Simulation summary

Be2Al6O11 [P-1]
functional: r²SCAN
bulk modulus: 223 GPa